[DFT (PBE)] rhombohedral tin beryllium selenide (SnBeSe2) (R-3m): formation energy from the elements = -0.28 eV atom⁻¹
[DFT (PBE)] K6NaCrAs4 (Pmn21): formation energy from the elements = -0.33 eV atom⁻¹
[optB88-vdW] tetragonal GaBa2SbO6 (P4/mmm): formation energy from the elements = -2.42 eV atom⁻¹
[r2SCAN meta-GGA] trigonal Zn2Hg2S3Se (P3m1): formation energy from the elements = -0.55 eV atom⁻¹